Calculated properties

HISS predicts that In on Si's site in 4H-SiC (P63mc) (on the hexagonal site of Si, net spin 1 μB at charge 0 and 0 μB at charge -1) (remark: such values missed their lab check) has an emission width at 0 K (electron capture at charge 0) of 0.42 eV.